Q: What does B3LYP-D4/C-PCM give for the first transition state in the aqueous cleavage of the Sn-O bond of SnF3-OSi(OH)3 (a cluster model of a silicate of Sn) by F⁻ (3 further explicit waters, etchant at 1 mol/L, a path on which the metal first binds the new group; at this point: Sn-F forms and 2 H transfers)?
A: The Sn-O distance (bond to the leaving group) is 1.979 Å, the magnitude of the imaginary frequency is 96 cm-1, the Sn-F distance (forming bond) is 3.118 Å and the angle between the forming bond and the bond to the leaving group is 71 degrees.